{"formula": "SnCdSeS", "sg": "R-3m", "case": "4 + 4 superlattice", "xc": "PET-OMat-S (machine-learned potential)", "volume [Å³/atom]": 24.4}